H-covered Si(001)-2×1, strained by +3.0% in its plane, reaction H* + H* → H2(g) (recombinative desorption) at the two atoms of one dimer (Si-H and Si-H), 2.51 nm² cell; HSE06-D3(BJ)//r2SCAN+rVV10 (remark: not checked against measurements); E_rxn to fully separated products 2.14 eV; ΔE_r to the adsorbed product state, prior to desorption 2.08 eV; energy needed to release the adsorbed product into the gas phase 0.06 eV
step in which adsorbed N(CH3)3 and adsorbed O react to give adsorbed CH3N(CH2)CH3 and adsorbed OH on Mo(110); r2SCAN+rVV10//rev-vdW-DF2 (remark: not checked against measurements); reaction energy relative to isolated adsorbed species, without coadsorbate interactions 0.33 eV
bare Ru(0001), reaction MoO2Cl2 → MoOCl2* + O* (dissociative adsorption), 1.01 nm² cell; RPBE//r2SCAN+rVV10 (remark: not checked against measurements; other bonds change too); energy of reaction, from isolated reactants to product -1.29 eV
amorphous SiO2 with 4.1 OH/nm², reaction O-SiH(NMe2)2* → O-SiH(NMeCH2)* + HNMe2 (hydrogen transfer between ligands; following O-H* + SiH(NMe2)3 → O-SiH(NMe2)2* + HNMe2; the grafted Si is bonded to one O of the surface), periodic surface cell, 1.45 nm²; RPBE//r2SCAN+rVV10 (remark: not checked against measurements; one patch of a glass that a learned potential made); best-site reaction energy, products separated 1.81 eV
bare W(110) slab, reaction SiMe2(nOct)(NMe2) → SiMe2(nOct)* + NMe2* (SiMe2(nOct)(NMe2) = (dimethylamino)dimethyl(octyl)silane), simulation cell cross-section 1.48 nm²; optB88-vdW//r2SCAN+rVV10 (remark: not checked against measurements); ΔE_rxn (separated reactants → adsorbed products, surface annealed) -2.91 eV
β-phase Si3N4(0001) covered by 6.0 OH and 6.0 NH per nm², reaction Ru(tmm)(CO)3 → Ru(tmm)(CO)2* + CO (Ru(tmm)(CO)3 = tricarbonyl(trimethylenemethane)ruthenium) at a full inhibitor layer of (dimethylamino)trimethylsilane (bound by SiMe3(NMe2) + H* → SiC3H9* + C2H7N; 2.0 per nm²), less one molecule per cell,, simulation cell cross-section 1.50 nm²; optB88-vdW//r2SCAN+rVV10 (remark: not checked against measurements; the slab has a lower form); reaction energy before product desorption, relative to the separated reactants 0.33 eV; reaction energy from the separated reactants to the separated products 0.54 eV
Rh(hfac)(CO)* → Rh(CO)* + hfac* on the Rh(111) surface, hfac: hexafluoroacetylacetonate; r2SCAN+rVV10//rev-vdW-DF2 (remark: this method puts whole depositions too far uphill; the slab's lower magnetic state isn't used); reaction energy relative to isolated adsorbed species, without coadsorbate interactions 0.14 eV
CN* → C* + N* on Co/Si-terminated CoSi(100); r2SCAN+rVV10//rev-vdW-DF2 (remark: not checked against measurements; the surface itself rearranges; the energy of spin polarization is rev-vdW-DF2's; the slab's lower magnetic state isn't used); reaction energy relative to isolated adsorbed species, without coadsorbate interactions 1.07 eV